DFT results

At the r2SCAN+rVV10 level, Ta1 Te3 [P2₁/m] shows a volume per atom of 28 A^3/atom. At the r²SCAN level, Ca3 La1 Pd4 [Im-3m] shows a volume per atom of 22 A^3/atom. At the r²SCAN level, Sc3 Si3 Ti2 [P6₃/mcm] shows a volume per atom of 18 A^3/atom. According to r²SCAN, Ba1 Cs1 F3 [R3c] has a volume per atom of 25 A^3/atom.